{"compound": "Sr₆Mg₂Sb₂Te₅", "space_group": "P3̄m1, trigonal", "system": "(011̄1) surface", "method": "r²SCAN+rVV10", "surface energy [J/m2]": 0.60}
{"compound": "intermetallic SrNi₃In₂", "space_group": "P6/mmm, hexagonal", "system": "(303̄1) surface, NSP calculation", "method": "DFT (r2SCAN)", "surface energy [J/m2]": 1.07}
{"compound": "BiAsO₄", "space_group": "P2₁/c, monoclinic", "system": "(010) surface", "method": "DFT (r2SCAN)", "surface energy [J/m2]": 0.51}
{"compound": "Fe8Ga", "space_group": "P-3m1", "system": "(0001) surface", "method": "DFT (r2SCAN)", "surface energy [J/m2]": 2.23}
{"compound": "intermetallic ScNbRu₂", "space_group": "F4̄3m, cubic", "system": "(210) surface", "method": "DFT (r2SCAN)", "remark": "perhaps lowered by a distortion", "surface energy [J/m2]": 1.51}
{"compound": "LiRh2O4", "space_group": "Pmn21", "system": "(021) surface", "method": "DFT (r2SCAN)", "surface energy [J/m2]": 1.33}
{"compound": "barium bismuth niobium oxide (Ba₂BiNbO₆)", "space_group": "R3̄, rhombohedral", "system": "(112̄0) surface", "method": "DFT (r2SCAN)", "remark": "may be polar", "surface energy [J/m2]": 1.10}
{"compound": "bismuth telluride (BiTe₂)", "space_group": "P3̄m1, trigonal", "system": "(112̄1) surface", "method": "rev-vdW-DF2", "surface energy [J/m2]": 0.31}
{"compound": "Sc2GaSi2", "space_group": "P4/mbm", "system": "(100) surface", "method": "DFT (r2SCAN)", "surface energy [J/m2]": 1.17}
{"compound": "yttrium bismuth oxide (Y₂BiO₂)", "space_group": "I4/mmm, tetragonal", "system": "(102) surface", "method": "DFT (r2SCAN)", "surface energy [J/m2]": 0.86}
{"compound": "hafnium nickel arsenide (HfNi₄As₂)", "space_group": "P4₂/mnm, tetragonal", "system": "(210) surface, NSP calculation", "method": "DFT (r2SCAN)", "surface energy [J/m2]": 1.60}
{"compound": "zirconium iridium boride (Zr₂Ir₆B)", "space_group": "Fm3̄m, cubic", "system": "(311) surface", "method": "DFT (r2SCAN)", "surface energy [J/m2]": 2.97}